First-principles data

Formula  System  Functional  Remark  O 1s binding energy shift in the initial-state approximation, relative to the O mean in the pristine film [eV]  Initial-state O 1s core-level binding energy shift relative to the same atom in the defect-free structure [eV]
amorphous gallium-zinc oxide (2:1 Ga:Zn)  O atom (bonded to 2 Ga and 1 Zn; 2.92 Å from the defect) at interstitial H (charge -1; as H on metal; nearest metals Zn at 1.7 Å, Zn at 1.8 Å, Zn at 1.9 Å, Ga at 3.1 Å and Ga at 3.5 Å)  r2SCAN  not checked against measurements; a learned potential made the glass; usually not the lowest form at this charge; includes a lasting rearrangement of the glass; without the cell's charged background, about 0.2 eV higher per unit of positive charge; with the core hole its sign may differ  -0.23  0.33
amorphous indium-zinc oxide (1:2 In:Zn)  O atom (bonded to 1 In and 3 Zn; 3.14 Å from the defect) at an O vacancy holding one H (charge +1; as H on metal; the missing O was bonded to 2 In and 2 Zn; nearest metals Zn at 2.0 Å, Zn at 2.1 Å, In at 2.1 Å, In at 2.4 Å and Zn at 3.4 Å)  r2SCAN  not checked against measurements; a learned potential made the glass; without the cell's charged background, about 0.2 eV higher per unit of positive charge; with the core hole its sign may differ  -0.23  0.06